First-principles data

We ran MACE-MPA-0+D3(BJ) (machine-learned potential) on In2TeSe [Cm] (Cm order with 41% unlike pairs) and found that its energy of formation is -0.4 eV/atom.
When IrAs3 (Im-3) is measured, the bulk modulus is 150 GPa (skutterudite). We ran PET-OMat-S (machine-learned potential) on skutterudite IrAs₃ and found that its bulk modulus is 117 GPa.